Simulation summary

According to PBE, orthorhombic ZrW2N3 [Immm] has a N(E) within ~0.2 eV of E_F of 0.461 states/eV per atom.
According to LDA, orthorhombic HfTiGe2 [Pmma] (+1.5% biaxial strain in the (001) plane, other dimensions held) (remark: doubtful: the cell may not be fully relaxed) has a N(E) within ~0.2 eV of E_F of 0.483 states/eV per atom, an elastic strain energy of 9.089 meV/atom and a mean in-plane normal stress in the tension-positive convention of 5.093 GPa.
At the PBEsol level, tetragonal Fe6CoPt [P4/mmm] (+3% biaxial strain in the (001) plane, other dimensions held) shows a N(E) within ~0.2 eV of E_F of 0.616 states/eV per atom, a spin polarization near E_F of -45.31 %, a largest single-site spin moment (m_max) of 2.757 μB and a mean in-plane normal stress in the tension-positive convention of 11.85 GPa.
At the r²SCAN level, Zr4CrC2N3 [I4/mmm] (on the lattice of Zr4TiC2N3) (remark: doubtful: two programs disagree under PBEsol) shows a N(E) within ~0.2 eV of E_F of 0.244 states/eV per atom and a largest single-site spin moment (m_max) of 3.058 μB.
At the rev-vdW-DF2 level, tetragonal Nb2RuAg [P4/mmm] shows a N(E) within ~0.2 eV of E_F of 0.946 states/eV per atom and an avg. Fermi velocity v_F of 3.896 10⁵ m/s.
According to PBE+SOC, trigonal Ru3SiGe4 [P3m1] (-2.25% biaxial strain in the (0001) plane) has a N(E) within ~0.2 eV of E_F of 0.719 states/eV per atom.
According to PBE, tetragonal CoAgCu2 [P4/mmm] (at 7.5 GPa) has a N(E) within ~0.2 eV of E_F of 0.795 states/eV per atom, a spin polarization near E_F of -66.91 % and a largest single-site spin moment (m_max) of 1.578 μB.
According to vdW-DF-C09, TaRu2Al [P4/mmm] has a N(E) within ~0.2 eV of E_F of 0.230 states/eV per atom and an avg. Fermi velocity v_F of 4.695 10⁵ m/s.
At the PBEsol level, orthorhombic CoVO4 [Cmmm] shows a N(E) within ~0.2 eV of E_F of 0.503 states/eV per atom.
According to r²SCAN, tetragonal KTi2CP [P4mm] has a N(E) within ~0.2 eV of E_F of 0.152 states/eV per atom.
At the r²SCAN level, cubic NiB (nickel monoboride) [Pm-3m] shows a N(E) within ~0.2 eV of E_F of 0.403 states/eV per atom.
According to PBE+D3(BJ), orthorhombic Cu3Al5 [Pmm2] has a N(E) within ~0.2 eV of E_F of 0.334 states/eV per atom.
At the PBE level, InGe [Pm-3m] shows a N(E) within ~0.2 eV of E_F of 0.506 states/eV per atom and an avg. Fermi velocity v_F of 12.02 10⁵ m/s.
At the r2SCAN+rVV10 level, hexagonal VReSe4 [P-6m2] shows a N(E) within ~0.2 eV of E_F of 0.556 states/eV per atom, a spin polarization near E_F of 13.67 % and a largest single-site spin moment (m_max) of 0.914 μB.
According to SCAN, antiperovskite Cr3GaN (+2% biaxial strain in the (001) plane, other dimensions held) has a N(E) within ~0.2 eV of E_F of 0.907 states/eV per atom.
At the LDA level, hexagonal ScHfN2F [P-6m2] shows a N(E) within ~0.2 eV of E_F of 0.312 states/eV per atom.
According to rev-vdW-DF2, trigonal NiCo2Si6 [P-3m1] has a N(E) within ~0.2 eV of E_F of 0.236 states/eV per atom.
At the PBE level, rhombohedral RuPtNi2 [R-3m] (on the lattice of CoPtNi2) shows a N(E) within ~0.2 eV of E_F of 1.221 states/eV per atom and an avg. Fermi velocity v_F of 3.430 10⁵ m/s.
According to PBE, orthorhombic Co4HfTaSi4 [Cmmm] (on the lattice of Co4HfZrSi4) has a N(E) within ~0.2 eV of E_F of 0.563 states/eV per atom.
According to RPBE, rhombohedral SnZnTe2 [R-3m] (at 1 GPa) has a N(E) within ~0.2 eV of E_F of 0.250 states/eV per atom and an avg. Fermi velocity v_F of 6.477 10⁵ m/s.
At the rev-vdW-DF2 level, hexagonal AlAs (aluminum arsenide) [P6_3/mmc] (at 2 GPa) shows a N(E) within ~0.2 eV of E_F of 0.219 states/eV per atom and an avg. Fermi velocity v_F of 5.903 10⁵ m/s.
At the PBE level, tetragonal TiSi2 (titanium disilicide) [I4/mmm] shows a N(E) within ~0.2 eV of E_F of 0.764 states/eV per atom and an avg. Fermi velocity v_F of 4.365 10⁵ m/s.
According to PBEsol, a sheet of MoReS4 (+0.75% biaxial strain in its plane) has a N(E) within ~0.2 eV of E_F of 0.519 states/eV per atom, an elastic strain energy of 1.055 meV/atom and a mean in-plane stress (σ_xx + σ_yy)/2 (negative in compression) of 0.838 N/m.
At the WC level, a 2D slab of CoTiO2Br2 shows a N(E) within ~0.2 eV of E_F of 0.316 states/eV per atom, a spin polarization near E_F of -65.02 % and a largest single-site spin moment (m_max) of 2.408 μB.